Within DFT-r2SCAN, a (101)-oriented Ca$_{5}$RhPd$_{4}$ surface (space group No. 123) (10.3 Å film) is found to have a surface energy per unit area of 1.0 J/m2.

a (010)-oriented HfPdSi surface (space group No. 11) (5.8 Å film) was studied in DFT-PBEsol, where its surface energy per unit area equals 2.5 J/m2.

The (001) surface of Ag2In (space group Cmcm) (12.0 Å film) was studied in DFT-PBEsol, where its surface energy per unit area equals 0.7 J/m2.

The (100) surface of AcHO2 (space group P21) (8.5 Å film) was studied in MS2 (remark: doubtful: it includes the strain energy of another functional's geometry), where its surface energy per unit area equals 0.5 J/m2.

The (11-20) surface of La4Zn3Ga (space group R-3m) (10.4 Å film) was studied in HISS (remark: doubtful: it includes the strain energy of another functional's geometry), where its surface energy per unit area equals 0.8 J/m2.

a (11$\bar{2}$0)-oriented SrAu$_{2}$Ga$_{2}$Sn surface (space group No. 164) (4.5 Å film) was studied in DFT-PBEsol, where its surface energy per unit area equals 0.7 J/m2.

The (001) surface of FePdNi3 (space group P-1) (10.7 Å film) was studied in EAM (force field), where its surface energy per unit area equals 1.9 J/m2.

a (11$\bar{2}$0)-oriented Ru$_{2}$BiO$_{6}$ surface (space group No. 162) (10.4 Å film) was studied in mBEEF (remark: doubtful: it includes the strain energy of another functional's geometry), where its surface energy per unit area equals 1.0 J/m2.

Within DFT-PBEsol, the (010) surface of CdGePAs (space group Cc) (8.2 Å film) is found to have a surface energy per unit area of 0.6 J/m2.

a (100)-oriented CaRhGeSi$_{2}$ surface (space group No. 107) (8.3 Å film) was studied in DFT-PBEsol, where its surface energy per unit area equals 1.1 J/m2.

a (110)-oriented Heusler NbCo$_{2}$Al surface (space group No. 225) (4.2 Å film) was studied in DFT-r2SCAN (remark: doubtful: it includes the strain energy of another functional's geometry), where its surface energy per unit area equals 2.5 J/m2.

a (001)-oriented La$_{2}$Rh$_{2}$Zn surface (space group No. 15) (11.5 Å film) was studied in optB88-vdW (remark: doubtful: it includes the strain energy of another functional's geometry), where its surface energy per unit area equals 1.5 J/m2.